{"formula": "MoIr₂", "sg": "I4₁/amd", "xc": "OFR2", "remark": "doubtful: it includes the strain energy of another functional's geometry", "ΔHf [eV per atom]": -0.3}
{"formula": "Na2PbGeCl6", "sg": "R3", "xc": "HSE06", "ΔHf [eV per atom]": -1.4}
{"formula": "LaAuAsH (112̄0) surface", "sg": "P3m1", "case": "10.8 Å thick film", "xc": "r²SCAN", "remark": "doubtful: it includes the strain energy of another functional's geometry", "surface energy per unit area [J/m2]": 0.7}
{"formula": "ZrPdAs", "sg": "P6₃/mmc", "case": "neutral vacancy on the Zr sublattice (VZr) (site 1 of 2), 36-atom cell, chemical potentials of the pure elements", "xc": "HSE06", "remark": "doubtful: it includes the strain energy of another functional's geometry", "ΔEf [eV]": 2.7}
{"formula": "SrHOCl (112̄0) surface", "sg": "P6₃mc", "case": "8.2 Å thick film", "xc": "HSE06", "electron affinity [eV]": 1.3}
{"formula": "Ba₅SSe₄", "sg": "Immm", "xc": "MACE-MPA-0 (machine-learned potential)", "bulk elastic modulus [GPa]": 42}
{"formula": "Mo₃Co₃Al₂ (101̄0) surface", "sg": "R32", "case": "4.0 Å thick film", "xc": "r²SCAN", "average distance from each atom to its closest neighbor [Å]": 2.357, "geometric slab thickness excluding atomic radii [Å]": 2.566, "minimum atomic pair distance r_min [Å]": 2.238}
{"formula": "Hf₄AlP (100) surface", "sg": "I422", "case": "9.8 Å thick film", "xc": "HSE06", "calculated band gap [eV]": 0.0}
{"formula": "HfTiZr₈In₂", "sg": "C2/m", "xc": "r²SCAN", "bulk elastic modulus [GPa]": 98}
{"formula": "Rb₂I₂Cl₁₁F", "sg": "P1", "case": "intermediate pair configuration", "xc": "HSE06", "remark": "doubtful: it includes the strain energy of another functional's geometry", "pair interaction energy E_int (negative values indicate attraction) [eV]": -0.022}
{"formula": "Sr₂Pd₄P₃ (100) surface", "sg": "I4̄m2", "case": "8.4 Å thick film", "xc": "r²SCAN", "density of states within about 0.2 eV of the Fermi energy [states/eV per atom]": 0.429}
{"formula": "WNiAl₂", "sg": "Fm3̄m", "xc": "r²SCAN", "density of states within about 0.4 eV of the Fermi energy [states/eV per atom]": 0.754}
{"formula": "Cs2TeO2F4", "sg": "C2/m", "case": "neutral Cs vacancy, 36-atom cell, from the pure elements", "xc": "HSE06", "remark": "doubtful: it includes the strain energy of another functional's geometry", "ΔEf [eV]": 6.2}
{"formula": "Cu₂MnGeS₄", "sg": "Pmn2₁", "case": "neutral vacancy on the Ge sublattice (VGe), 32-atom supercell", "xc": "r2SCAN+rVV10", "total spin magnetic moment of the cell [Bohr magnetons]": 16, "largest local spin magnetic moment μ_spin [Bohr magnetons]": 4.102}
{"formula": "CsNa₅Bi₂ (112̄0) surface", "sg": "P3m1", "case": "10.9 Å thick film", "xc": "r²SCAN", "electron affinity [eV]": 2.8}
{"formula": "FePd2Ni7", "sg": "P2/m", "case": "In substituting for Pd, 1 in 6", "xc": "HSE06", "remark": "doubtful: it includes the strain energy of another functional's geometry", "energy of substitution [eV]": -0.2}
{"formula": "CrMo₂CN₂", "sg": "P6̄m2", "xc": "mBEEF", "remark": "doubtful: it includes the strain energy of another functional's geometry", "ΔHf [eV per atom]": -0.2}
{"formula": "CaSb (112̄0) surface", "sg": "R3m", "case": "9.7 Å thick film", "xc": "r²SCAN", "remark": "doubtful: the gap is so narrow that the bands may be crossed or inverted", "calculated band gap [eV]": 0.1}
{"formula": "CuNb₂Se₆", "sg": "C2/m", "xc": "r2SCAN+D3(BJ)-ATM", "density of states within about 0.2 eV of the Fermi energy [states/eV per atom]": 0.379}
{"formula": "Bi₂Te₂Se (010) surface", "sg": "P2₁/m", "case": "4.3 Å thick film", "xc": "GGA-PBEsol", "surface energy per unit area [J/m2]": 0.2}
{"formula": "Pd₆Au₅Al (001) surface", "sg": "Immm", "case": "12.4 Å thick film", "xc": "r²SCAN", "density of states within about 0.2 eV of the Fermi energy [states/eV per atom]": 0.346}
{"formula": "Ruddlesden-Popper K₃Ni₂F₇", "case": "neutral vacancy on the F sublattice (VF) (site 1 of 3), 24-atom supercell", "xc": "GGA-PBEsol", "remark": "not the ground state", "total spin magnetic moment of the cell [Bohr magnetons]": 7, "largest local spin magnetic moment μ_spin [Bohr magnetons]": 1.619}
{"formula": "HfGeO4", "sg": "I41/amd", "case": "In substituting for Ge, 1 in 8", "xc": "LDA", "total spin magnetic moment of the cell [Bohr magnetons]": 0.945, "largest local spin magnetic moment μ_spin [Bohr magnetons]": 0.092}
{"formula": "La5Ir2", "sg": "C2/c", "xc": "GGA-PBEsol", "density of states within about 0.4 eV of the Fermi energy [states/eV per atom]": 1.083}
{"formula": "NbSe₂Cl₂", "sg": "P1̄", "case": "isolated sheet, 1-layer-thick film", "xc": "HSE06+D3", "electron affinity [eV]": 3.8}
{"formula": "Y3Sc2AlN6", "sg": "C2/m", "case": "neutral Sc-on-Y antisite (site 2 of 2), 36-atom cell, from the pure elements", "xc": "r²SCAN", "ΔEf [eV]": -0.5}
{"formula": "Ni2AlP", "sg": "P21/c", "case": "(010) surface, 8.2 Å film", "xc": "HISS", "E_vac − EF [eV]": 4.8}
{"formula": "RbNaZnS₂ (001) surface", "sg": "C2/c", "case": "10.6 Å thick film", "xc": "PET-MAD-S 1.6+D3(BJ) (machine-learned potential)", "surface energy per unit area [J/m2]": 0.5}
{"formula": "Mg₄Zn₄SeTe₇", "sg": "Pmm2", "xc": "GGA-PBEsol", "bulk elastic modulus [GPa]": 44}
{"formula": "Cd3S2Te", "sg": "P63mc", "case": "(10-10) surface, 7.4 Å film", "xc": "HSE06", "calculated band gap [eV]": 1.7}
{"formula": "MgO₂", "sg": "Pa3̄", "case": "Bi at the Mg position (BiMg), site fraction 1/16", "xc": "HSE06", "energy of substitution [eV]": 5.7}
{"formula": "chalcopyrite ZnSnP2", "sg": "I-42d", "xc": "DD-r2SCANH", "calculated largest energy gap near the Fermi level [eV]": 1.649, "calculated energy separation between the highest filled and lowest empty states [eV]": 1.649, "experiment": "band gap = 1.62 eV"}